{"compound": "CeBN2", "space_group": "R-3c, #167", "method": "DFT-r2SCAN", "highest magnetic moment on any atom [Bohr magnetons]": 0.93, "volume magnetization μ0M [T]": 0.23, "energy by which FM order is favored over the best competing order [meV per magnetic atom]": 3}
{"compound": "AlMn4Cu7CaGe3Se16", "space_group": "P1, #1", "method": "DFT-HSE06", "highest magnetic moment on any atom [Bohr magnetons]": 4.42, "volume magnetization μ0M [T]": 0.00}
{"compound": "In26TcP26Se", "space_group": "F-43m, #216", "method": "r2SCAN+rVV10", "highest magnetic moment on any atom [Bohr magnetons]": 2.68, "volume magnetization μ0M [T]": 0.04}
{"compound": "MnMo2Ti2", "space_group": "R-3m, #166", "method": "DFT-r2SCAN", "highest magnetic moment on any atom [Bohr magnetons]": 2.46, "volume magnetization μ0M [T]": 0.00, "absolute DOS spin polarization at EF [%]": 0.00, "energy by which FM order is favored over the best competing order [meV per magnetic atom]": -7}
{"compound": "LiCo3Al4", "space_group": "Im-3m", "method": "DFT-r2SCAN", "remark": "the magnetic order is undecided", "highest magnetic moment on any atom [Bohr magnetons]": 0.77, "volume magnetization μ0M [T]": 0.00, "absolute DOS spin polarization at EF [%]": 0.00, "energy by which FM order is favored over the best competing order [meV per magnetic atom]": -2}
{"compound": "ThCo2La2BaO8", "space_group": "P4/mmm, #123", "method": "DFT-HSE06", "highest magnetic moment on any atom [Bohr magnetons]": 2.51, "volume magnetization μ0M [T]": 0.00}
{"compound": "ZnCo4La", "space_group": "Cmmm, #65", "method": "DFT-r2SCAN", "highest magnetic moment on any atom [Bohr magnetons]": 1.84, "volume magnetization μ0M [T]": 0.00, "absolute DOS spin polarization at EF [%]": 0.00, "energy by which FM order is favored over the best competing order [meV per magnetic atom]": -6}
{"compound": "Al12Gd12Sr6O41", "space_group": "Cm, #8", "method": "DFT-r2SCAN", "remark": "the magnetic order is undecided", "highest magnetic moment on any atom [Bohr magnetons]": 6.90, "volume magnetization μ0M [T]": 0.00, "energy by which FM order is favored over the best competing order [meV per magnetic atom]": -2}
{"compound": "Y4K3Te8", "space_group": "C2/m, #12", "method": "r2SCAN+rVV10", "highest magnetic moment on any atom [Bohr magnetons]": 0.21, "volume magnetization μ0M [T]": 0.00, "energy by which FM order is favored over the best competing order [meV per magnetic atom]": -14.4}
{"compound": "HfSc3C2", "space_group": "P-3m1, #164", "method": "DFT-r2SCAN", "remark": "the magnetic order is undecided", "highest magnetic moment on any atom [Bohr magnetons]": 0.53, "volume magnetization μ0M [T]": 0.11, "absolute DOS spin polarization at EF [%]": 3, "energy by which FM order is favored over the best competing order [meV per magnetic atom]": 0.0}
{"compound": "MgSmGe", "space_group": "P4/nmm, #129", "method": "DFT-r2SCAN", "remark": "4f moments left out", "highest magnetic moment on any atom [Bohr magnetons]": 0.29, "volume magnetization μ0M [T]": 0.14, "absolute DOS spin polarization at EF [%]": 9, "energy by which FM order is favored over the best competing order [meV per magnetic atom]": 18}
{"compound": "Cr2Mg3F12", "space_group": "P21212, #18", "method": "DFT-r2SCAN", "highest magnetic moment on any atom [Bohr magnetons]": 2.38, "volume magnetization μ0M [T]": 0.00, "energy by which FM order is favored over the best competing order [meV per magnetic atom]": -13}
{"compound": "V2Al4O9", "space_group": "P-3c1, #165", "method": "r2SCAN+U", "highest magnetic moment on any atom [Bohr magnetons]": 1.53, "volume magnetization μ0M [T]": 0.00, "energy by which FM order is favored over the best competing order [meV per magnetic atom]": -2}
{"compound": "V2Sr2AsO3", "space_group": "P4/nmm, #129", "method": "DFT-r2SCAN", "highest magnetic moment on any atom [Bohr magnetons]": 1.37, "volume magnetization μ0M [T]": 0.00, "absolute DOS spin polarization at EF [%]": 0.00, "energy by which FM order is favored over the best competing order [meV per magnetic atom]": -60.6}
{"compound": "Sr8Ni11Rh", "space_group": "P-3m1", "method": "r2SCAN+rVV10", "remark": "the magnetic order is undecided", "highest magnetic moment on any atom [Bohr magnetons]": 0.42, "volume magnetization μ0M [T]": 0.06, "absolute DOS spin polarization at EF [%]": 20, "energy by which FM order is favored over the best competing order [meV per magnetic atom]": 2}
{"compound": "MoBi23As8Se24", "space_group": "Cm, #8", "method": "r2SCAN+rVV10", "remark": "the magnetic order is undecided", "highest magnetic moment on any atom [Bohr magnetons]": 2.07, "volume magnetization μ0M [T]": 0.02, "energy by which FM order is favored over the best competing order [meV per magnetic atom]": 0.0}